DFT results

With RPBE on rescaled r2SCAN geometries, we obtain for the Pt-C pair (Pt on Ni's site and C off-centre on a vacant Ni site) in NiSi (Pnma) (MnP type structure, 96-site supercell) (remark: not checked against measurements; may include binding to the vacancy beside C; the interaction reaches far, so further shells and periodic images may matter; only an order of magnitude, with no vibrational entropy) an equilibrium log₁₀[c$_{pair}$/(c$_1$ c$_2$)] in dilute solution at 100 °C (c$_1$ and c$_2$ for unpaired atoms, all concentrations per host atom) of 3.8 and an equilibrium log₁₀[c$_{pair}$/(c$_1$ c$_2$)] in dilute solution at 400 °C (c$_1$ and c$_2$ for unpaired atoms, all concentrations per host atom) of 2.3.

With PBEsol on rescaled r2SCAN geometries, we obtain for the Mn-O pair (Mn on Cu's site and interstitial O) in Cu (Fm-3m) (108-site supercell) (remark: not checked against measurements; only an order of magnitude, with no vibrational entropy) an equilibrium log₁₀[c$_{pair}$/(c$_1$ c$_2$)] in dilute solution at 100 °C (c$_1$ and c$_2$ for unpaired atoms, all concentrations per host atom) of 7.9 and an equilibrium log₁₀[c$_{pair}$/(c$_1$ c$_2$)] in dilute solution at 400 °C (c$_1$ and c$_2$ for unpaired atoms, all concentrations per host atom) of 4.8.